First-principles data

## anatase TiO₂ (I41/amd) with Sb/(Sb+Ti) = 6.25% (1.8×10²¹ cm⁻³), non-SOC calculation, ordered array of neutral impurities, host at its undoped r2SCAN lattice constants
r²SCAN results
remark: the same calculation in HSE06 missed its lab check
electron optical effective mass: 1.14 m₀
Drude plasma frequency: 1.49 eV